cuprite Cu₂O(111) on top of cubic SrS(100) | r2SCAN+rVV10 with HSE06 band edges | valence offset (film less substrate): 1.00 eV | conduction offset (film less substrate): -0.462 eV
orthorhombic MoO₃(100) on top of cubic ZnGa₂O₄(100) | r2SCAN+rVV10 with HSE06 band edges | valence offset (film less substrate): -0.163 eV | conduction offset (film less substrate): -1.38 eV
cubic RuSi(110) on top of cubic Ca₃SnO(110) | r2SCAN+rVV10 with HSE06 band edges | valence offset (film less substrate): -0.522 eV | conduction offset (film less substrate): -0.0664 eV
rhombohedral RbSmO₂(0001) on top of cubic ZrO₂(111) | r2SCAN+rVV10 with HSE06 band edges (remark: 4f levels left out) | valence offset (film less substrate): 3.94 eV | conduction offset (film less substrate): 3.83 eV
orthorhombic PtF₄(100) on top of tetragonal PbClF(001) | r2SCAN+rVV10 with HSE06 band edges | valence offset (film less substrate): -0.900 eV | conduction offset (film less substrate): -1.88 eV
orthorhombic ThS₂(011) on top of cubic AlAs(110) | r2SCAN+rVV10 with HSE06 band edges | valence offset (film less substrate): -1.04 eV | conduction offset (film less substrate): -1.37 eV
I-42d CuInS2(110) on Cmcm La3TaO7(001) | r2SCAN+rVV10 with HSE06 band edges | valence offset (film less substrate): 2.44 eV | conduction offset (film less substrate): -1.30 eV
trigonal BaMg₂Bi₂(0001) on top of trigonal Ge₂As₂Te₅(0001) | r2SCAN+rVV10 with HSE06 band edges | valence offset (film less substrate): 0.905 eV | conduction offset (film less substrate): 1.02 eV
P42/mnm MgF2(100) on R-3c MgCO3(10-14) | r2SCAN+rVV10 with HSE06 band edges | valence offset (film less substrate): -2.78 eV | conduction offset (film less substrate): -0.300 eV
tetragonal CaHI(001) on top of ilmenite-type CaSnO₃(0001) | r2SCAN+rVV10 with HSE06 band edges | valence offset (film less substrate): -0.767 eV | conduction offset (film less substrate): -1.66 eV
cubic ZnS(110) on top of orthorhombic PtO₂(010), coincidence cell 2 | r2SCAN+rVV10 with HSE06 band edges | valence offset (film less substrate): -0.463 eV | conduction offset (film less substrate): 0.828 eV
cubic PtP₂(100) on top of cubic Si(110), coincidence cell 2 | r2SCAN+rVV10 with HSE06 band edges | valence offset (film less substrate): -0.308 eV | conduction offset (film less substrate): 0.333 eV
delafossite CuCrO₂(11̄02) on top of trigonal BaSb₂O₆(112̄0) | r2SCAN+rVV10 with HSE06 band edges | valence offset (film less substrate): 2.61 eV | conduction offset (film less substrate): 1.00 eV
orthorhombic Ca₃VN₃(100) on top of C-type Lu₂O₃(100) | r2SCAN+rVV10 with HSE06 band edges | valence offset (film less substrate): 3.04 eV | conduction offset (film less substrate): -0.765 eV
tetragonal CuGaSe₂(110) on top of cubic La₂Hf₂O₇(110) | r2SCAN+rVV10 with HSE06 band edges | valence offset (film less substrate): 2.57 eV | conduction offset (film less substrate): -1.97 eV
F-43m ZnSe(110) on Fm-3m Na2O(110) | r2SCAN+rVV10 with HSE06 band edges | valence offset (film less substrate): 1.91 eV | conduction offset (film less substrate): 0.661 eV